DFT results

Calculations on GdTa3O9 in C2/m with r2SCAN yield a gadolinium electric field gradient (V_zz) of 17.1 ×10²¹ V/m², an EFG asymmetry parameter η at the Gd site of 0.46, a magnitude of e²qQ/h at the Gd site of 526 MHz and a max. NQR freq. (Gd) of 272 MHz.
With r2SCAN+rVV10, we obtain for TlZrS₂Cl in P2₁/m a thallium electric field gradient (V_zz) of -3.49 ×10²¹ V/m², an EFG asymmetry parameter η at the Tl site of 0.91, a zirconium electric field gradient (V_zz) of 1.05 ×10²¹ V/m², an EFG asymmetry parameter η at the Zr site of 0.54, a magnitude of e²qQ/h at the Zr site of 4.47 MHz and a max. NQR freq. (Zr) of 1.27 MHz.
Calculations on La₂Zn₁₂Al₅ in R-3m with r2SCAN yield a lanthanum electric field gradient (V_zz) of 0.10 ×10²¹ V/m², an EFG asymmetry parameter η at the La site of 0.00, a magnitude of e²qQ/h at the La site of 0.501 MHz and a max. NQR freq. (La) of 0.107 MHz.
With r2SCAN, we obtain for Ti₈CN₄ in R-3m a carbon electric field gradient (V_zz) of -0.68 ×10²¹ V/m² and an EFG asymmetry parameter η at the C site of 0.00.